formula	symmetry	case	theory	remark	result
clean Pt(111) surface	-	O atom (in C3NiO3; bonded to C; O-C 1.13 Å) of the adsorbed product of the step Ni(CO)4 → Ni(CO)3* + CO*, θ = 0.94 nm⁻²	r²SCAN ΔSCF on r²SCAN+rVV10 geometries	not checked against measurements; the program warned about the relaxation's electronic state; the product may have lower forms; a charge-transfer final state, so the main line may lie higher	O 1s binding energy shift relative to O bonded to C in gas-phase Ni(CO)$_4$ (work function of the adsorbate-free surface added) -1.80 eV; O 1s BE shift due to final-state effects, referenced to O bound to C in Ni(CO)$_4$ vapor (WF of the adsorbate-free surface added to the BE) -2.39 eV
the reaction Hf(NH2)(HF)F2* → Hf(NH2)F2* + HF* on Hf/N-terminated HfN(100)	-	-	RPBE//rev-vdW-DF2	freeing the products takes more than this barrier; a reactant or product has no intact minimum; the top lies below the separated reactants or products	E$_a$ from the adsorbed reactant -0.23 eV
ordered Hf$_{0.5}$Zr$_{0.5}$O$_2$	Pc	Al-Sc pair (Al$_{\mathrm{Hf}}$–Sc$_{\mathrm{Hf}}$), polar orthorhombic phase, Hf and Zr in alternate (001) planes, charge -1, spin 1/2, about C1 symmetry, nucleus: O with 1 Sc at 2.04 Å, 1 Zr at 2.11 Å and 1 Hf at 2.16 Å, 2.81 Å from the atom with the most spin	DFT-HSE06	this charge is never the stable one	l = 1 component of the spin population in the atom's PAW sphere 0.030 electrons
unsupported 6-cation-layer (100) slab cleaved from ferroelectric o-HfO$_2$ (Pca21)	-	P ∥ c, bare 1×2 slab cell, 2 La-for-Hf substitution(s) and 1 O vacancy per 51 Å², dopants mid-film	r²SCAN+rVV10	not checked against measurements; the doped film is only metastable	mean Δ bond vector, doped vs undoped, cation layer 1 from the surface, symmetrized over both faces 0.21 Å; mean Δ bond vector, doped vs undoped, cation layer 2 from the surface, symmetrized over both faces 0.26 Å; mean Δ bond vector, doped vs undoped, cation layer 3 from the surface, symmetrized over both faces 0.28 Å
gas-phase protolysis Ta((CH3)3CN)(N(CH3)2)3 + CH3CH(CH3)OH → Ta(CH3CH(CH3)O)((CH3)3CN)(N(CH3)2)2 + HN(CH3)2	-	-	r²SCAN-D4//ωB97X-D3(BJ)	the same calculation in ωB97M-V missed its lab check on transition metals' reaction enthalpies	enthalpy of reaction at 298 K -65.4 kJ mol⁻¹
the reaction RuCl2(CO)3* → RuCl(CO)3* + Cl* on Ru/Si-terminated CsCl-type RuSi(110) precovered with 6.2 CH3 per nm²	-	0.97 nm² cell	harmonic transition-state theory on optB88-vdW//rev-vdW-DF2	the same calculation in rev-vdW-DF2 missed its lab check on clean surfaces' barriers; the surface itself rearranges; the layer rearranges into a higher form than its reference, and a lower one may exist; an adsorbed state may be short-lived; the barrier may be too high, as the path starts above the reactants' lowest state; the saddle has no imaginary mode on a rigid slab; may be too fast, as any rise to the separated fragments isn't counted	log10 of the forward rate coefficient in s⁻¹ at 200 °C 2.1; log10 of the forward rate coefficient in s⁻¹ at 300 °C 3.9; log10 of the forward rate coefficient in s⁻¹ at 400 °C 5.2
ruthenium(0001) carrying a quarter monolayer of oxygen in hcp hollows, (2×2)	-	band of the rock of CH3 bonded to N (mixed with the antisymmetric N-C stretch of CH3 bonded to N; the 2nd highest in wavenumber of 3 such; 2 modes per cell) at the reacting site after the step SiMe3(NMe2) → SiMe3* + NMe2*, simulation cell of 1.0 nm²	r²SCAN+rVV10	not checked against measurements; the product may have lower forms	absolute IR intensity A per cell (E-field perpendicular to the surface) 0.7 km/mol
S/Al(100) with 3.1 S atoms nm⁻² adsorbed on the originally clean surface	-	reaction H2S(g) → S(surface) + H2(g), cell area 1.27 nm²	RPBE//r²SCAN+rVV10	r2SCAN+rVV10 missed its lab check; a rebuilt layer, which a real surface needn't reach	coverage-averaged reaction energy, 0 → this coverage -1.44 eV
Si(100)(2×1) with H–Si–Si–H dimers after taking up 2.5 × 10¹⁴ HF/cm²	-	recoil ejection of H from the surface, H atom 0.31 Å below the topmost atom, with 1 H-Si bond to the surface, 3.707 eV recoil along the outward surface normal, 1.18 nm² cell, 0 K, single trajectory	r²SCAN molecular dynamics	-	pull-back force on H at 2.14 fs 2.97 eV/Å; pull-back force on H at 4.96 fs 2.41 eV/Å; pull-back force on H at 9.24 fs 0.77 eV/Å; pull-back force on H at 15.34 fs 0.31 eV/Å
a-In-Sn-O (In:Sn = 9:1) containing an H_i defect	-	model 2 (153 atoms/cell)	HISS	a learned potential made the glass; not checked against measurements	E$_c$ − E(+1/-1) between the ground-state sites of the two charge states (q = -1: hydride only) -0.91 eV; (+1/-1) charge transition level below the conduction band minimum, between the most stable site of each charge state -0.82 eV
H-decorated O vacancy near the Al$_2$O$_3$ interface on the In-terminated InAs(001) surface	-	0.4 Å into the amorphous Al2O3 from interface 1, the upper cation-terminated (001) face of InAs against Al2O3	HISS	one site in one model; not checked against measurements	E$_b$(H) at constant q = 0 (vs. free H atom, E$_b$ > 0 means bound) 2.25 eV
zero-bias junction of FE Hf$_{0.5}$Zr$_{0.5}$O$_2$(001) (Pca2_1) with Ti-terminated TiN(111) on both sides	-	8 cation planes thick, ordered alloy, rock-salt TiN strained to fit the film, abrupt single-domain model, polarization counted from cubic fluorite, with Nb in place of all the outermost cations and 1/2 O added for each outermost cation at its top interface, at the top electrode	TASK on r²SCAN+rVV10 geometries	the same calculation in r2SCAN+rVV10 missed its lab check; includes any change in the interface's bonding	n-type Schottky barrier for P away from the electrode relative to P toward it 0.29 eV